Hf3Ir3Co3AlIn2 [Imm2] was studied in HSE06, where its volume equals 16.0 Å3/atom.